crystal	symmetry	system	functional	result
Si2P6O3F2	P2	-	r²SCAN+rVV10	volume 20.3 A^3/atom
monoclinic rubidium tantalate	-	gap: G0W0	the Bethe-Salpeter equation (on r²SCAN's bands)	E_b^BSE (lowest singlet exciton) 1.293 eV; E(first bright exciton) − E(S_1) 418 meV; offset above S_1 of the lowest singlet exciton that is not optically dark 224 meV; first bright exciton's total oscillator strength 0.58 per nm³; lowest bright exciton oscillator strength for optimally polarised light 1.7 per nm³; ΔE_ST 135.7 meV
NaPF6	R-3m	-	r²SCAN, of the electrons alone, at long wavelengths	refractive index 1.363; birefringence magnitude 0.008
BaCaO₂ (barium calcium oxide)	#166	-	r2SCAN	highest hole effective mass in any crystal direction 2.60 m₀; hole density-of-states effective mass 3.64 m₀; splitting between the top two valence bands at the VBM 0.10 eV; smallest energy separation to the next band among states near the valence band maximum 0.05 eV; heavier-to-lighter carrier mean effective mass ratio 4.08; mean effective mass m* of the heavier charge carrier 2.22 m₀
Na₂GeSe₃	#14	-	r²SCAN+rVV10	formation energy from the elements -0.89 eV atom⁻¹
Li-Mg-Al compound Li₂MgAl	#216	-	PBEsol	bulk resistivity at room temperature 7.9 micro-ohm cm
CaGaSi (calcium gallium silicide)	#187	-	r²SCAN+rVV10	formation energy from the elements -0.54 eV atom⁻¹
Ca₂PbCl₆ (calcium lead chloride)	#58	-	PBEsol	volume 28.8 A^3/atom